Calculated properties

1. rhombohedral Ga5P2As3 in No. 160, (0001) in-plane biaxial strain of -4.5%: PBE reciprocal of the direction-averaged inverse hole effective mass 0.128 mₑ, ΔE vs. the undeformed cell 49.89 meV/atom, average in-plane stress (tensile positive) -8.494 GPa
2. monoclinic AlB4P5 in No. 8: GFN1-xTB (tight binding) (remark: doubtful) conduction-band effective mass 0.50 mₑ
3. trigonal Cd4SSe3 in No. 156: PBEsol formation energy per atom -0.58 eV per atom
4. monoclinic CdMnS2 in No. 8, uniaxial strain ∥ [100]: +2.4%, transverse dimensions constant: PBE (remark: doubtful) reciprocal of the direction-averaged inverse hole effective mass 0.865 mₑ